Computed values

At the r2SCAN with semicore states level, an O atom (bonded to 2 In and 2 Zn at 1.93 to 2.37 Å) in low-density a-InGaZnO$_4$ (ρ = 5.53 g/cm³) (undefected host, quenched structure no. 5) (remark: such values missed their lab check; a learned potential made the glass) shows an electric quadrupole coupling constant C_Q of the O-17 nucleus of 3.01 MHz.